formula; symmetry; system; method; remark; calculated lowest direct band-gap energy E_dir [eV]; experiment
rock-salt ZnO; Fm-3m; -; HSE06@PBE; -; 3.807; ZnO (P63mc): band gap 3.3 eV (298 K)
In2GaAlSb4; Cm; -; PBEsol0; -; 1.252; -
Cd₂PI; P3m1, trigonal; -; PBE+D3(BJ); doubtful: the gap is so narrow that the bands may be crossed or inverted; 0.133; -
ScAlN2; P4/mmm; (110) surface, 6.5 Å film; HSE; -; 2.248; -